Calculated properties

According to r2SCAN+U, a neutral O vacancy in Na2Ti2Si2O9 (Pbcn) (O-rich) has a formation energy E_f of 5.91 eV.
At the r2SCAN, from the Fermi surface level, the Pt-Cu-Al compound PtCuAl₄ (#123) shows an average plasma frequency of 7.44 eV.
According to DFT-r2SCAN, CuSbSe (#31) has a theoretical density of 6.84 g cm⁻³, an energy relative to the most stable decomposition products of 62 meV/atom, a cohesive energy of the solid of 3.09 eV/atom and a density of states at the Fermi level of 0.34 per eV per atom.
At the r2SCAN+rVV10 level, Y₂Te₃ (yttrium telluride) (#70) shows a modulus of elasticity in shear of 23 GPa and a Young's modulus of 57 GPa.